LuInN2 (R-3m), gap: HSE06, wavelength: 589, thickness: 500; r2SCAN with independent particles and HSE06's gap, at 589 nm; refractive index at 589 nm, if that lies below the direct gap: 2.81; birefringence at 589 nm, if that lies below the direct gap: 0.087
F₁₃NaSb₄ (P1, No. 1), gap: HSE06, wavelength: 589, thickness: 500; r2SCAN+D3 with independent particles and HSE06's gap, at 589 nm; refractive index at 589 nm, if that lies below the direct gap: 1.67; birefringence at 589 nm, if that lies below the direct gap: 0.075